Simulation summary

the gas-phase dissociative ionization e⁻ + Ru(C2H4)(CO)2 → Ru(CO)2⁺ + C2H4 + 2 e⁻; CCSD(T)//ωB97X-D3(BJ) (remark: not checked against measurements; a large triples correction); thermodynamic threshold (T = 0 K) 9.16 eV
formation of the Ru(PF₃)₃⁺/H⁻ ion pair in electron collisions with free RuH(PF₃)₃ molecules; r2SCAN-D4//ωB97X-D3(BJ) (remark: not checked against measurements); thermodynamic threshold (T = 0 K) 9.52 eV